Relaxed structures from a DFT study of a regular Si-O bond near the interface of HfO2 on Si(001)

They can include metastable forms and reference structures, such as a clean host or a free molecule. Learned potentials proposed many of the starting structures, and made any amorphous part.

A reaction's end (H6Hf39O90Si104), relaxed in r2SCAN:
239
Lattice="10.8885 0 0 0 10.8885 0 -0.3885 -0.5417 31.6355" pbc="T T T"
O 1.334 9.34 0.154
O 1.202 4.141 0.268
Si 7.643 8.372 0.373
Si 0.166 10.472 0.399
Si 5.365 10.703 0.423
Si 2.413 3.062 0.535
Si 10.877 5.18 0.649
Si 7.454 3.169 0.725
Si 5.836 4.963 0.717
Si 2.398 8.21 0.677
Si 1.244 1.303 1.672
Si 9.332 9.464 1.685
Si 6.546 1.327 1.833
Si 9.312 4.012 1.918
Si 3.983 4.092 1.92
Si 6.705 6.784 1.888
Si 3.935 9.489 1.87
Si 1.15 6.737 1.962
Si 8.022 -0.031 3.1
Si 10.735 2.59 3.137
Si 2.56 0.004 3.168
Si 5.291 8.113 3.218
Si 10.636 8.14 3.192
Si 5.228 2.646 3.274
Si 2.596 5.43 3.263
Si 8.061 5.459 3.286
Si 9.364 1.289 4.531
Si 1.201 4.003 4.52
Si 1.165 9.51 4.511
Si 6.675 9.503 4.517
Si 3.885 1.302 4.618
Si 6.638 4.051 4.564
Si 3.923 6.792 4.613
Si 9.393 6.791 4.646
Si 5.301 -0.056 5.909
Si 10.708 -0.05 5.915
Si 2.535 2.682 5.943
Si 8.015 2.675 5.895
Si 5.279 5.403 5.943
Si 10.769 5.385 5.918
Si 2.529 8.155 5.909
Si 7.996 8.156 5.934
Si 1.173 1.318 7.279
Si 6.652 1.316 7.277
Si 3.911 4.041 7.303
Si 9.379 4.037 7.256
Si 1.215 6.759 7.295
Si 6.643 6.782 7.279
Si 3.92 9.486 7.262
Si 9.36 9.491 7.306
Si 2.56 -0.039 8.606
Si 5.287 2.672 8.645
Si 10.721 2.688 8.638
Si 8.025 5.414 8.6
Si 5.265 8.121 8.634
Si 10.722 8.115 8.646
Si 7.999 -0.038 8.667
Si 2.568 5.406 8.677
Si 3.898 1.304 9.992
Si 9.372 1.339 10.007
Si 1.19 4.03 10.025
Si 6.67 4.068 9.96
Si 9.367 6.742 10.006
Si 3.946 6.763 10.029
Si 1.22 9.487 9.974
Si 6.61 9.477 10.011
Si -0.121 -0.023 11.327
Si 8.026 2.74 11.338
Si 7.961 8.075 11.345
Si 5.234 -0.049 11.371
Si 2.554 2.655 11.377
Si 5.32 5.381 11.364
Si 10.73 5.398 11.392
Si 2.568 8.138 11.352
Si 6.592 1.414 12.618
Si 9.365 9.48 12.579
Si 3.952 4.008 12.702
Si 1.25 6.756 12.714
Si 1.205 1.306 12.781
Si 9.373 4.054 12.784
Si 6.644 6.713 12.788
Si 3.881 9.474 12.777
Si 7.998 0.032 13.802
Si 10.699 8.134 13.953
Si -0.115 2.715 14.146
Si 5.28 2.679 14.126
Si 2.661 5.386 14.064
Si 5.231 8.067 14.104
Si 2.543 -0.048 14.194
Si 8.012 5.366 14.207
Si 6.674 9.58 15.127
Si 9.257 1.317 15.286
Si 9.485 6.765 15.421
Si 1.121 9.399 15.44
Si 1.33 4.067 15.49
Si 3.969 1.288 15.561
Si 6.608 4.006 15.6
Si 3.957 6.689 15.586
Si 8.103 8.349 16.419
Si 2.041 7.58 16.614
Si 10.317 10.601 16.562
Si 5.559 -0.031 16.743
Si 0.367 5.83 16.702
Si 7.695 2.276 16.776
Si 2.916 2.947 16.884
Si 5.151 5.186 17.089
O 9.103 9.549 17.178
O 6.649 1.089 17.314
O 6.975 7.648 17.317
O 4.031 4.009 17.56
H -0.031 8.06 17.922
O 10.583 0.411 18.032
H 8.392 2.816 17.969
H 2.328 8.009 17.997
O 5.009 9.883 17.965
O 0.001 5.347 18.201
O 2.338 2.318 18.278
O 5.729 5.753 18.517
H -0.15 7.942 18.647
Hf 5.962 8.002 19.012
Hf 9.207 10.24 19.323
O 7.706 8.978 19.405
Hf 0.989 1.398 19.465
O 3.903 7.898 19.584
O 1.662 10.291 19.561
Hf 3.672 10.007 19.714
O 10.568 2.836 19.792
O 8.073 0.902 19.883
O 4.321 1.071 19.924
O 8.586 6.16 19.852
O 5.965 3.019 20.03
Hf 10.114 4.859 19.959
Hf 3.929 3.179 20.208
Hf 6.821 4.959 20.434
O 10.063 8.781 20.407
O 2.469 4.572 20.485
O 8.498 3.782 20.645
O 5.484 9.741 20.629
O 6.493 7.119 20.721
O 10.48 0.393 20.793
Hf 6.234 0.91 20.777
O 4.807 5.066 21.048
O 2.081 1.984 21.07
Hf 3.336 6.632 21.144
Hf 8.333 7.853 21.186
Hf 9.207 2.021 21.385
O 0.33 5.299 21.542
Hf 0.857 9.607 21.509
O 1.515 7.667 21.582
O 2.96 10.084 21.647
O 7.615 9.913 21.899
O 7.308 1.954 22.183
O 4.046 2.893 22.24
Hf 1.651 3.834 22.285
O 4.422 7.681 22.334
O 9.137 6.393 22.434
O 6.901 4.969 22.485
O -0.237 2.849 22.565
O 5.238 0.492 22.65
Hf 3.188 0.891 22.756
Hf 5.681 9.145 22.769
O 3.033 5.448 22.936
O 10.229 8.782 22.946
Hf 0.161 6.793 23.011
Hf 5.019 4.544 23.221
O 7.397 7.98 23.246
O 1.099 -0.19 23.258
O 9.22 0.786 23.41
O 2.034 2.295 23.686
Hf 8.62 9.773 23.729
Hf 7.834 6.024 24.025
Hf 0.206 1.509 24.098
Hf 6.788 1.507 24.097
O 0.862 5.065 24.063
O 6.004 3.27 24.391
O 1.655 7.748 24.354
O 6.661 10.375 24.447
O 3.305 -0.225 24.506
O 5.726 6.01 24.516
O 4.957 8.609 24.763
O 9.938 6.672 24.853
Hf 2.622 6.006 24.956
O 3.673 4.254 25.096
O 8.548 4.437 25.219
Hf 1.66 9.595 25.276
O 5.131 1.365 25.599
O 0.257 2.884 25.553
O 8.851 9.635 25.72
O 0.72 0.418 25.798
O 7.997 1.53 25.772
Hf 10.518 4.826 25.778
O 7.651 7.064 25.843
Hf 4.79 10.299 25.902
Hf 5.673 7.275 26.101
Hf 4.378 3.011 26.424
O 3.665 6.844 26.498
O 1.415 5.677 26.555
Hf 9.409 7.79 26.578
O 0.348 8.729 26.734
O 3.055 9.504 26.791
Hf 7.8 3.302 26.852
O 5.942 4.2 26.9
O 6.228 9.213 27.058
Hf 8.012 -0.119 27.323
Hf 0.48 1.842 27.37
O 2.507 2.71 27.354
O 9.776 3.398 27.365
O 9.894 6.01 27.519
O 4.497 0.34 27.945
O 9.822 0.513 27.875
O 7.099 1.715 28.028
Hf 2.342 6.683 28.129
O 6.121 6.745 28.113
O 8.9 8.914 28.226
O 1.438 0.236 28.555
O 7.83 4.339 28.748
O 3.68 5.3 28.687
Hf -0.066 9.736 28.695
O 4.736 2.965 28.77
Hf 3.126 9.945 28.813
Hf 5.863 4.903 28.884
Hf 10.091 4.641 29.027
O 1.643 8.478 29.004
O 0.531 2.99 29.102
O 6.936 -0.432 29.199
Hf 2.506 3.635 29.167
O 1.204 5.383 29.19
O 4.377 8.448 29.242
Hf 6.362 8.489 29.182
Hf 5.638 1.18 29.286
O 7.49 7.351 30.481
O 10.214 10.247 30.522
O 4.429 -0.033 30.648
O 2.786 2.423 30.736
O 5.364 4.866 30.8
H 7.274 2.291 30.88
O 9.774 5.122 30.923
H 2.661 6.991 31.156
O 6.092 9.011 31.572

A reaction's end (H6Hf39O90Si104), relaxed in r2SCAN:
239
Lattice="10.8885 0 0 0 10.8885 0 -0.3885 -0.5417 31.6355" pbc="T T T"
O 1.326 9.346 0.156
O 1.191 4.143 0.268
Si 7.636 8.376 0.379
Si 0.159 10.479 0.396
Si 5.356 10.702 0.423
Si 2.408 3.071 0.534
Si 10.871 5.186 0.648
Si 7.442 3.176 0.725
Si 5.825 4.971 0.719
Si 2.389 8.215 0.68
Si 1.234 1.312 1.669
Si 9.323 9.476 1.685
Si 6.532 1.333 1.83
Si 9.302 4.022 1.914
Si 3.971 4.105 1.921
Si 6.693 6.792 1.89
Si 3.924 9.496 1.873
Si 1.139 6.744 1.964
Si 8.01 -0.021 3.1
Si 10.724 2.6 3.135
Si 2.547 0.014 3.165
Si 5.279 8.122 3.222
Si 10.624 8.15 3.191
Si 5.215 2.655 3.271
Si 2.584 5.441 3.267
Si 8.049 5.468 3.284
Si 9.35 1.302 4.531
Si 1.186 4.014 4.522
Si 1.152 9.522 4.508
Si 6.662 9.516 4.519
Si 3.869 1.315 4.615
Si 6.624 4.062 4.561
Si 3.908 6.804 4.617
Si 9.379 6.802 4.643
Si 5.284 -0.04 5.907
Si 10.695 -0.039 5.912
Si 2.521 2.693 5.942
Si 7.998 2.689 5.893
Si 5.266 5.414 5.942
Si 10.753 5.399 5.917
Si 2.513 8.17 5.909
Si 7.985 8.166 5.934
Si 1.156 1.33 7.277
Si 6.63 1.336 7.274
Si 3.896 4.054 7.301
Si 9.36 4.053 7.254
Si 1.196 6.776 7.294
Si 6.629 6.795 7.278
Si 3.902 9.504 7.261
Si 9.35 9.5 7.304
Si 2.543 -0.021 8.61
Si 7.981 -0.024 8.648
Si 10.702 2.703 8.631
Si 8.007 5.429 8.604
Si 5.248 8.138 8.627
Si 5.267 2.691 8.652
Si 2.55 5.421 8.669
Si 10.708 8.127 8.657
Si 3.872 1.327 10.001
Si 9.347 1.35 9.988
Si 1.169 4.049 10.014
Si 6.65 4.09 9.971
Si 3.926 6.781 10.018
Si 9.346 6.754 10.017
Si 1.21 9.503 9.984
Si 6.594 9.501 9.995
Si 10.737 -0.005 11.315
Si 8.007 2.743 11.327
Si 7.935 8.104 11.337
Si 5.223 -0.031 11.362
Si 2.52 2.684 11.382
Si 5.294 5.415 11.367
Si 10.715 5.403 11.397
Si 2.566 8.151 11.36
Si 6.571 1.43 12.617
Si 9.341 9.501 12.575
Si 3.917 4.046 12.703
Si 1.236 6.77 12.713
Si 1.151 1.333 12.771
Si 9.358 4.037 12.778
Si 6.61 6.766 12.787
Si 3.897 9.488 12.777
Si 7.974 0.047 13.807
Si 10.681 8.151 13.938
Si 2.518 -0.027 14.124
Si 5.248 2.71 14.104
Si 2.636 5.418 14.092
Si 7.986 5.384 14.135
Si -0.164 2.703 14.197
Si 5.238 8.119 14.175
Si 6.718 9.625 15.22
Si 9.193 1.284 15.352
Si 9.468 6.728 15.358
Si 1.141 9.423 15.385
Si 3.895 1.313 15.493
Si 1.3 4.089 15.512
Si 6.567 4.098 15.533
Si 3.91 6.738 15.638
Si 8.171 8.292 16.438
Si 1.968 7.627 16.648
Si 10.361 10.543 16.563
Si 5.464 0.059 16.716
Si 7.585 2.385 16.732
Si 0.328 5.863 16.705
Si 2.903 2.962 16.879
Si 5.13 5.22 17.093
O 6.332 1.394 17.233
O 9.385 9.276 17.205
O 7.014 7.651 17.346
O 4.034 4.014 17.543
H 7.951 -0.29 17.58
H 7.735 0.257 18.04
O 10.598 0.392 18.022
H 8.275 2.862 17.961
H 2.141 8.073 18.05
O 4.991 9.962 17.958
O -0.032 5.417 18.216
O 2.362 2.31 18.28
O 5.732 5.753 18.523
Hf 5.994 7.995 19.047
Hf 9.257 10.212 19.326
O 7.746 8.954 19.436
Hf 1.003 1.392 19.461
O 3.923 7.894 19.57
O 1.684 10.291 19.55
Hf 3.69 10.002 19.707
O 10.574 2.826 19.776
O 8.088 0.886 19.933
O 8.585 6.137 19.86
O 4.328 1.065 19.972
Hf 10.123 4.848 19.968
O 5.983 3.006 20.053
Hf 3.948 3.168 20.209
O 10.134 8.722 20.328
O 2.487 4.559 20.482
Hf 6.839 4.945 20.453
O 5.506 9.726 20.619
O 8.515 3.767 20.669
O 6.523 7.112 20.747
O 10.497 0.368 20.787
Hf 6.245 0.904 20.812
O 2.083 1.972 21.07
O 4.822 5.057 21.053
Hf 3.349 6.619 21.134
Hf 8.393 7.838 21.185
Hf 9.216 2.004 21.399
O 0.353 5.277 21.542
Hf 0.876 9.575 21.488
O 1.537 7.641 21.585
O 2.966 10.062 21.643
O 7.626 9.896 21.906
O 7.319 1.95 22.215
O 4.048 2.884 22.243
Hf 1.673 3.812 22.288
O 4.436 7.666 22.327
O 9.151 6.343 22.43
O 6.908 4.937 22.502
O -0.212 2.828 22.565
O 5.25 0.468 22.664
Hf 3.203 0.867 22.747
Hf 5.71 9.113 22.765
O 3.044 5.442 22.932
O 10.201 8.738 22.87
Hf 0.173 6.765 23.005
Hf 5.021 4.533 23.225
O 1.092 -0.237 23.265
O 7.425 7.958 23.252
O 9.243 0.766 23.403
O 2.052 2.263 23.688
Hf 8.634 9.757 23.725
Hf 7.849 6.005 24.027
Hf 0.223 1.485 24.097
Hf 6.794 1.491 24.122
O 0.877 5.045 24.065
O 1.651 7.738 24.348
O 5.969 3.244 24.419
O 6.688 10.357 24.446
O 3.316 -0.244 24.503
O 5.741 5.993 24.519
O 9.951 6.658 24.848
O 4.98 8.591 24.758
Hf 2.63 6.003 24.954
O 3.671 4.251 25.091
O 8.56 4.419 25.225
Hf 1.671 9.583 25.273
O 0.268 2.867 25.549
O 5.152 1.331 25.618
O 8.874 9.62 25.716
O 0.74 0.405 25.802
O 8.016 1.521 25.776
Hf 10.534 4.81 25.776
O 7.668 7.045 25.848
Hf 4.795 10.273 25.906
Hf 5.692 7.256 26.102
Hf 4.406 3.006 26.399
O 3.678 6.839 26.493
O 1.428 5.672 26.555
Hf 9.426 7.775 26.579
O 0.363 8.715 26.735
O 3.064 9.49 26.795
Hf 7.822 3.292 26.867
O 5.962 4.192 26.902
O 6.24 9.194 27.059
Hf 8.028 -0.136 27.322
O 2.533 2.697 27.342
Hf 0.501 1.831 27.367
O 9.798 3.389 27.369
O 9.91 5.997 27.52
O 9.837 0.503 27.87
O 4.511 0.317 27.951
O 7.114 1.699 28.029
Hf 2.362 6.68 28.128
O 6.136 6.731 28.115
O 8.916 8.904 28.223
O 1.451 0.227 28.558
O 3.7 5.291 28.675
Hf -0.055 9.726 28.696
O 4.754 2.952 28.772
O 7.845 4.324 28.755
Hf 3.135 9.936 28.821
Hf 5.877 4.891 28.888
Hf 10.121 4.634 29.028
O 1.65 8.469 29.009
O 0.558 2.982 29.097
O 6.947 -0.448 29.2
Hf 2.534 3.624 29.155
O 1.228 5.375 29.19
O 4.376 8.423 29.236
Hf 6.362 8.477 29.182
Hf 5.651 1.165 29.284
O 7.489 7.35 30.489
O 10.213 10.25 30.517
O 4.422 -0.046 30.641
O 2.793 2.43 30.742
O 5.361 4.87 30.8
H 7.263 2.298 30.88
O 9.78 5.13 30.916
H 2.655 6.995 31.162
O 6.083 9.01 31.575

A reaction's end (H6Hf39O90Si104), relaxed in r2SCAN:
239
Lattice="10.8885 0 0 0 10.8885 0 -0.3885 -0.5417 31.6355" pbc="T T T"
O 1.322 9.304 0.158
O 1.2 4.115 0.263
Si 7.639 8.352 0.36
Si 0.165 10.446 0.4
Si 5.362 10.687 0.42
Si 2.42 3.044 0.513
Si -0.008 5.157 0.648
Si 7.448 3.143 0.717
Si 5.831 4.94 0.713
Si 2.395 8.18 0.673
Si 1.253 1.277 1.658
Si 9.329 9.435 1.68
Si 6.547 1.299 1.833
Si 9.312 3.98 1.903
Si 3.983 4.061 1.916
Si 6.706 6.758 1.878
Si 3.936 9.459 1.861
Si 1.155 6.705 1.966
Si 10.736 2.557 3.124
Si 8.019 10.821 3.1
Si 2.559 -0.029 3.158
Si 5.288 8.079 3.211
Si 10.632 8.107 3.189
Si 5.224 2.612 3.271
Si 2.595 5.393 3.265
Si 8.059 5.423 3.273
Si 9.369 1.254 4.524
Si 1.198 3.962 4.517
Si 1.166 9.476 4.503
Si 6.673 9.461 4.515
Si 3.884 1.262 4.612
Si 6.638 4.016 4.557
Si 9.39 6.746 4.636
Si 3.924 6.756 4.61
Si 5.297 -0.099 5.905
Si 10.71 -0.088 5.909
Si 2.531 2.636 5.938
Si 8.014 2.635 5.887
Si 10.763 5.342 5.913
Si 5.279 5.363 5.938
Si 2.525 8.117 5.904
Si 7.991 8.1 5.928
Si 1.175 1.273 7.283
Si 6.652 1.27 7.267
Si 3.911 3.994 7.292
Si 9.375 3.992 7.255
Si 1.21 6.716 7.286
Si 6.638 6.732 7.287
Si 3.917 9.443 7.263
Si 9.364 9.435 7.283
Si 2.562 -0.085 8.617
Si 7.996 -0.108 8.637
Si 5.283 2.623 8.636
Si 10.717 2.642 8.637
Si 8.018 5.357 8.609
Si 5.253 8.073 8.637
Si 10.722 8.072 8.642
Si 2.563 5.357 8.66
Si 9.373 1.249 9.971
Si 3.905 1.262 9.999
Si 1.19 3.991 10.018
Si 6.664 3.999 9.97
Si 3.926 6.707 10.025
Si 9.358 6.705 9.998
Si 1.228 9.43 9.983
Si 6.608 9.43 10.005
Si -0.119 -0.08 11.325
Si 8.014 2.607 11.302
Si 7.946 8.027 11.345
Si 5.244 -0.098 11.378
Si 2.553 2.615 11.375
Si 5.298 5.326 11.355
Si 10.73 5.371 11.374
Si 2.565 8.077 11.377
Si 9.356 9.432 12.576
Si 6.598 1.326 12.674
Si 9.387 3.931 12.664
Si 3.934 3.971 12.717
Si 1.217 1.25 12.774
Si 1.22 6.723 12.754
Si 6.611 6.662 12.775
Si 3.91 9.415 12.781
Si 8.028 -0.054 13.871
Si 7.972 5.172 14.03
Si 10.646 8.112 13.999
Si 5.264 2.636 14.139
Si -0.094 2.696 14.101
Si 2.644 5.356 14.091
Si 2.566 -0.108 14.179
Si 5.241 8.031 14.164
Si 9.419 6.507 15.231
Si 9.282 1.347 15.259
Si 6.776 9.461 15.256
Si 1.338 4.006 15.507
Si 1.121 9.404 15.458
Si 3.982 1.22 15.571
Si 6.591 3.992 15.585
Si 3.899 6.665 15.637
Si 7.82 7.714 16.363
Si 10.506 -0.058 16.595
Si 1.936 7.546 16.65
Si 0.295 5.769 16.662
Si 5.605 -0.067 16.762
Si 7.705 2.282 16.755
Si 2.959 2.912 16.901
Si 5.175 5.22 17.124
O 6.457 7.318 17.147
O 6.676 1.084 17.305
H 9.161 8.848 17.288
O 9.355 9.851 17.324
O 4.089 3.972 17.512
H 8.769 7.785 17.547
H 8.402 2.835 17.943
O -0.195 0.734 18.021
O 5.013 9.893 17.995
H 2.107 7.913 18.077
O -0.095 5.394 18.186
O 2.411 2.38 18.351
O 5.665 5.623 18.65
Hf 5.928 8.014 19.019
O 7.693 9.014 19.258
Hf 9.194 10.357 19.358
Hf 1.015 1.49 19.506
O 3.909 7.936 19.59
O 1.667 10.361 19.557
Hf 3.676 10.06 19.732
O 8.533 6.203 19.809
O 8.063 1.018 19.898
O 4.321 1.112 19.943
O 10.607 2.934 19.879
Hf 10.09 4.929 19.98
O 5.967 3.043 20.078
Hf 3.933 3.224 20.223
O 10.087 8.823 20.292
O 2.489 4.626 20.497
Hf 6.804 4.996 20.456
O 5.493 9.789 20.644
O 8.496 3.84 20.672
O 6.493 7.193 20.743
O 10.481 0.457 20.808
Hf 6.231 0.983 20.797
O 2.111 2.046 21.124
O 4.814 5.11 21.119
Hf 8.369 7.906 21.141
Hf 3.334 6.663 21.159
Hf 9.213 2.089 21.425
O 0.351 5.346 21.545
Hf 0.855 9.641 21.484
O 1.522 7.708 21.573
O 2.949 10.13 21.653
O 7.708 9.924 21.807
O 7.309 2.002 22.223
O 4.073 2.925 22.264
Hf 1.653 3.875 22.302
O 4.409 7.733 22.348
O 9.138 6.422 22.383
O 6.906 4.978 22.524
O -0.233 2.909 22.611
O 5.243 0.519 22.661
Hf 5.708 9.162 22.742
Hf 3.199 0.931 22.77
O 3.026 5.493 22.95
O 10.218 8.797 22.86
Hf 0.163 6.83 22.998
Hf 5.013 4.578 23.249
O 7.421 8.023 23.225
O 1.082 -0.174 23.268
O 9.238 0.829 23.402
O 2.046 2.33 23.71
Hf 8.64 9.815 23.703
Hf 7.844 6.07 24.011
Hf 0.218 1.541 24.111
Hf 6.787 1.535 24.125
O 0.861 5.104 24.07
O 1.64 7.792 24.347
O 6.719 10.398 24.379
O 3.294 -0.186 24.521
O 5.952 3.285 24.459
O 5.738 6.054 24.519
O 9.93 6.712 24.828
O 4.981 8.661 24.759
Hf 2.614 6.057 24.964
O 3.666 4.311 25.106
O 8.548 4.475 25.223
Hf 1.653 9.633 25.277
O 5.16 1.356 25.63
O 0.265 2.922 25.564
O 8.883 9.673 25.699
O 0.72 0.453 25.811
O 8.013 1.563 25.777
Hf 10.52 4.861 25.774
O 7.659 7.11 25.832
Hf 4.758 10.314 25.928
Hf 5.684 7.314 26.097
Hf 4.416 3.051 26.394
O 3.67 6.897 26.494
O 1.414 5.727 26.561
Hf 9.413 7.826 26.569
O 0.354 8.758 26.741
O 3.04 9.541 26.807
Hf 7.814 3.339 26.864
O 5.959 4.246 26.908
O 6.24 9.255 27.052
Hf 8.02 -0.089 27.317
O 2.531 2.74 27.34
Hf 0.493 1.877 27.376
O 9.787 3.434 27.373
O 9.896 6.046 27.513
O 9.826 0.548 27.881
O 4.495 0.356 27.969
O 7.099 1.742 28.026
Hf 2.362 6.727 28.136
O 6.136 6.779 28.103
O 8.897 8.947 28.213
O 1.44 0.267 28.567
O 3.699 5.336 28.68
Hf -0.062 9.765 28.688
O 4.752 2.993 28.757
O 7.839 4.368 28.755
Hf 3.127 9.978 28.846
Hf 5.877 4.939 28.888
Hf 10.119 4.68 29.025
O 1.645 8.51 29.018
O 0.557 3.029 29.097
O 6.941 -0.404 29.203
Hf 2.538 3.661 29.15
O 1.223 5.419 29.189
O 4.374 8.457 29.22
Hf 6.365 8.517 29.179
Hf 5.646 1.208 29.292
O 7.481 7.342 30.463
O 10.216 10.235 30.525
O 4.423 -0.038 30.651
O 2.8 2.43 30.716
O 5.352 4.855 30.8
H 7.265 2.262 30.871
O 9.786 5.124 30.927
H 2.654 6.964 31.148
O 6.091 8.999 31.558

A reaction's end (H6Hf39O90Si104), relaxed in HSE06:
239
Lattice="10.8885 0 0 0 10.8885 0 -0.3885 -0.5417 31.6355" pbc="T T T"
O 1.338 9.349 0.183
O 1.192 4.136 0.305
Si 7.641 8.387 0.396
Si 0.17 10.479 0.41
Si 5.373 10.718 0.445
Si 2.409 3.068 0.558
Si 5.839 4.966 0.739
Si 10.875 5.183 0.664
Si 2.398 8.221 0.71
Si 7.452 3.177 0.768
Si 1.24 1.31 1.691
Si 9.334 9.476 1.701
Si 6.544 1.333 1.866
Si 9.311 4.026 1.942
Si 3.982 4.098 1.937
Si 6.701 6.794 1.902
Si 3.936 9.504 1.891
Si 1.145 6.742 1.98
Si 8.024 -0.025 3.12
Si 2.556 0.013 3.185
Si 10.733 2.598 3.153
Si 5.287 8.121 3.233
Si 10.631 8.147 3.206
Si 5.222 2.653 3.293
Si 2.594 5.436 3.277
Si 8.055 5.471 3.301
Si 9.362 1.298 4.546
Si 1.199 4.009 4.532
Si 1.162 9.516 4.521
Si 6.673 9.509 4.529
Si 3.879 1.31 4.635
Si 6.634 4.059 4.574
Si 3.918 6.799 4.624
Si 9.388 6.8 4.66
Si 5.297 -0.051 5.917
Si 10.705 -0.045 5.923
Si 8.009 2.681 5.902
Si 5.274 5.409 5.95
Si 10.765 5.391 5.924
Si 2.523 8.16 5.916
Si 7.991 8.163 5.946
Si 2.529 2.689 5.954
Si 1.167 1.322 7.285
Si 6.647 1.322 7.281
Si 3.907 4.047 7.308
Si 9.374 4.042 7.259
Si 1.21 6.764 7.299
Si 6.638 6.787 7.284
Si 3.916 9.49 7.265
Si 9.355 9.498 7.311
Si 2.555 -0.035 8.606
Si 5.281 2.676 8.645
Si 10.714 2.691 8.638
Si 8.019 5.418 8.599
Si 5.258 8.125 8.634
Si 10.715 8.119 8.647
Si 7.992 -0.033 8.668
Si 2.562 5.41 8.678
Si 3.892 1.307 9.988
Si 9.365 1.343 10.005
Si 1.183 4.033 10.021
Si 6.664 4.071 9.957
Si 9.36 6.745 10.003
Si 3.939 6.767 10.027
Si 1.214 9.491 9.97
Si 6.603 9.481 10.008
Si -0.129 -0.021 11.32
Si 8.019 2.744 11.331
Si 2.56 8.141 11.345
Si 7.952 8.077 11.335
Si 5.227 -0.047 11.365
Si 2.545 2.655 11.368
Si 5.313 5.383 11.356
Si 10.723 5.4 11.385
Si 6.585 1.416 12.606
Si 9.356 9.48 12.566
Si 3.943 4.007 12.688
Si 1.243 6.758 12.703
Si 1.197 1.307 12.771
Si 9.366 4.056 12.775
Si 6.637 6.716 12.776
Si 3.873 9.476 12.767
Si 7.99 0.031 13.786
Si 10.691 8.134 13.937
Si 2.651 5.385 14.046
Si -0.123 2.716 14.132
Si 5.271 2.68 14.107
Si 5.222 8.067 14.09
Si 2.534 -0.048 14.18
Si 8.003 5.369 14.191
Si 6.663 9.581 15.113
Si 9.25 1.314 15.267
Si 9.475 6.769 15.404
Si 1.11 9.396 15.421
Si 3.961 1.29 15.539
Si 1.32 4.071 15.472
Si 6.596 4.01 15.576
Si 3.946 6.684 15.562
Si 8.096 8.355 16.403
Si 10.308 10.599 16.548
Si 2.029 7.573 16.587
Si 5.547 -0.027 16.725
Si 7.683 2.277 16.741
Si 0.352 5.832 16.684
Si 2.909 2.948 16.86
Si 5.141 5.186 17.07
O 9.097 9.55 17.164
O 6.638 1.095 17.277
O 6.972 7.664 17.308
O 4.021 4.01 17.526
H 8.378 2.813 17.936
H -0.021 8.071 17.886
O 10.583 0.401 18.019
H 2.329 7.993 17.97
O 5.002 9.899 17.955
O 2.327 2.309 18.245
O -0.016 5.351 18.181
O 5.718 5.753 18.494
H -0.133 7.946 18.613
Hf 5.965 8.001 19.007
Hf 9.209 10.236 19.312
Hf 0.994 1.397 19.449
O 7.712 8.969 19.406
O 3.906 7.907 19.579
O 1.67 10.299 19.553
Hf 3.679 10.013 19.714
O 10.571 2.833 19.787
O 8.074 0.891 19.888
O 4.325 1.076 19.94
Hf 10.117 4.852 19.947
O 8.589 6.15 19.861
O 5.965 3.018 20.051
Hf 3.935 3.183 20.227
Hf 6.826 4.955 20.444
O 10.066 8.781 20.393
O 2.479 4.58 20.492
O 8.504 3.777 20.638
O 5.489 9.745 20.626
O 6.499 7.11 20.707
O 10.485 0.392 20.774
Hf 6.237 0.909 20.786
O 2.087 1.996 21.054
O 4.812 5.066 21.055
Hf 3.341 6.635 21.143
Hf 8.337 7.849 21.179
Hf 9.212 2.017 21.376
O 0.328 5.294 21.536
Hf 0.855 9.605 21.498
O 1.515 7.665 21.58
O 2.952 10.088 21.638
O 7.612 9.902 21.903
O 7.32 1.94 22.193
O 4.039 2.899 22.248
Hf 1.65 3.835 22.283
O 4.427 7.685 22.329
O 9.139 6.395 22.438
O 6.903 4.963 22.492
O -0.232 2.84 22.559
O 5.237 0.491 22.652
Hf 3.184 0.887 22.75
Hf 5.687 9.142 22.771
O 3.037 5.456 22.936
O 10.229 8.777 22.931
Hf 0.16 6.791 23.007
Hf 5.018 4.55 23.226
O 7.401 7.975 23.242
O 1.105 -0.194 23.254
O 9.238 0.772 23.406
O 2.032 2.29 23.674
Hf 8.62 9.768 23.725
Hf 7.839 6.022 24.03
Hf 0.209 1.505 24.092
Hf 6.775 1.504 24.104
O 0.866 5.067 24.062
O 5.978 3.26 24.399
O 1.649 7.747 24.354
O 6.666 10.372 24.438
O 3.312 -0.234 24.5
O 5.741 6.005 24.522
O 4.971 8.602 24.768
O 9.939 6.662 24.852
Hf 2.618 6.009 24.954
O 3.675 4.265 25.092
O 8.552 4.432 25.23
Hf 1.665 9.597 25.27
O 5.131 1.354 25.61
O 0.257 2.877 25.551
O 8.851 9.624 25.717
O 0.732 0.42 25.79
O 7.987 1.526 25.773
Hf 10.522 4.82 25.779
O 7.659 7.061 25.846
Hf 4.793 10.288 25.903
Hf 5.683 7.267 26.109
Hf 4.387 3.016 26.41
O 3.667 6.84 26.497
O 1.42 5.676 26.553
Hf 9.42 7.786 26.575
O 0.348 8.737 26.729
O 3.06 9.505 26.786
Hf 7.813 3.294 26.868
O 5.952 4.183 26.913
O 6.228 9.198 27.061
Hf 8.027 -0.128 27.326
Hf 0.495 1.837 27.366
O 2.523 2.706 27.353
O 9.792 3.4 27.367
O 9.907 6.005 27.52
O 9.838 0.506 27.871
O 4.514 0.318 27.953
O 7.124 1.703 28.042
Hf 2.35 6.666 28.127
O 6.122 6.734 28.125
O 8.918 8.913 28.221
O 1.448 0.227 28.553
O 7.838 4.331 28.75
O 3.69 5.284 28.688
Hf -0.056 9.733 28.696
O 4.747 2.948 28.78
Hf 3.132 9.935 28.802
Hf 5.866 4.886 28.897
Hf 10.107 4.636 29.03
O 1.653 8.466 28.99
O 0.546 2.986 29.093
O 6.948 -0.447 29.192
Hf 2.519 3.621 29.172
O 1.22 5.368 29.191
Hf 6.363 8.483 29.187
Hf 5.654 1.164 29.287
O 4.385 8.453 29.256
O 7.484 7.369 30.506
O 10.234 10.243 30.529
O 4.459 -0.017 30.668
O 2.775 2.434 30.76
O 5.379 4.843 30.815
H 7.277 2.295 30.926
O 9.791 5.111 30.927
H 2.661 7.003 31.19
O 6.097 9.026 31.606
